Calculated properties

Task: estimate the r²SCAN result for Rh2PdAl8 in P-1.
Answer: imaginary part of the dielectric constant due to interband transitions at 0.5 eV 71, imaginary part of the dielectric constant due to interband transitions at 0.75 eV 42, imaginary part of the dielectric constant due to interband transitions at 1 eV 28, imaginary part of the dielectric constant due to interband transitions at 1.25 eV 25, imaginary part of the dielectric constant due to interband transitions at 1.5 eV 21 and imaginary part of the dielectric constant due to interband transitions at 2 eV 15

Task: estimate the r²SCAN result for La4Ag3In in R-3m.
Answer: imaginary part of the dielectric constant due to interband transitions at 3 eV 8.6 and imaginary part of the dielectric constant due to interband transitions at 5 eV 6.2

Q: What does r²SCAN give for WFe2Ni in I-4m2?
A: The bare Drude plasma energy is 4.56 eV, the lowest bare plasma energy over all polarisations is 4.32 eV, the energy of the lowest-lying plasmon is 16.75 eV, the solar absorptance at zero transmittance is 41 %, the visible light transmittance of a 10 nm film is 14 % and the hyperbolic bandwidth is 0.00 eV.

Q: What does r2SCAN+U give for Tl3Mg2VF9 in P-3m1?
A: The mean atomic volume is 13.9 Å³ per atom.

Q: What does r2SCAN+rVV10 shifted to the HSE06 gap give for Cs3TiCl7 in P4/mbm?
A: The direct absorption onset at α = 1 μm⁻¹ is 3.13 eV, the calculated energy difference ΔE (absorption onset minus band gap) is 0.06 eV, the direct absorption onset at α = 10 μm⁻¹ is 3.84 eV, the optical absorption coefficient for vertical transitions at a wavelength of 589 nm is 0.00 per μm and the ideal solar cell efficiency for a 0.5 μm thick absorber with direct absorption only is 2.7 %.

Q: What does r²SCAN give for Tl4BiPa3O12 in Im-3m?
A: The distance to the convex hull is 53 meV/atom, the E_coh per atom is 5.62 eV/atom, the mass per unit volume is 9.72 g/cc and the DFT+SOC formation energy is -2.381 eV/atom.

Q: What does r²SCAN give for Ag2ZnSn in P4/mmm?
A: The mean Bader charge on silver atoms is -0.18 e, the mean Bader charge on zinc atoms is 0.29 e and the mean Bader charge on tin atoms is 0.06 e.

Q: What does r²SCAN give for Y3HfIr4 in P4/mmm?
A: The imaginary part of the dielectric constant due to interband transitions at 3 eV is 8.8 and the imaginary part of the dielectric constant due to interband transitions at 5 eV is 12.